BaHf8C2N8 [P2/m] was studied in r²SCAN, where its formation enthalpy equals -1.71 eV per atom. MgNiIr5CdB2 [P42/mnm] was studied in r²SCAN, where its formation enthalpy equals -0.26 eV per atom. half-Heusler HfNiPb was studied in r²SCAN, where its formation enthalpy equals -0.40 eV per atom. Within HSE06+D3, rhombohedral Ba$_2$AsF [R$\bar{3}$m] is found to have a formation enthalpy of -2.23 eV per atom. Within r2SCAN+rVV10, Ca3Pb3Bi6Te16 [C2/m] is found to have a formation enthalpy of -0.60 eV per atom. Within HSE06+D3, SnI4 [Pa-3] is found to have a formation enthalpy of -0.40 eV per atom. Experimentally, it has a formation enthalpy of -206.3 kJ/mol, or -0.4276 eV/atom (cubic, 298 K). cubic WAl$_{12}$ [Im$\bar{3}$] was studied in r²SCAN, where its formation enthalpy equals -0.07 eV per atom. Within r²SCAN, tetragonal strontium metatantalate [P4/m] is found to have a formation enthalpy of -3.25 eV per atom. double perovskite Sr$_2$CdTeO$_6$ was studied in r2SCAN+rVV10, where its formation enthalpy equals -2.25 eV per atom. In4GeTe4 [P-3m1] was studied in r2SCAN+rVV10, where its formation enthalpy equals -0.37 eV per atom. Within r2SCAN+rVV10, Ca2SbI [R-3m] is found to have a formation enthalpy of -1.48 eV per atom. Li5SbTe [P4/mmm] was studied in HSE06+D3, where its formation enthalpy equals -0.95 eV per atom.